Simulation summary

As1 Ga8 P7 (space group Fmm2, #42)
functional: SCAN0
computed lowest direct band-gap energy E_dir: 3.023 eV

Al3 Ni1 (space group Pmmm, #47)
functional: EAM (force field)
V/N: 13.9 Å³ per atom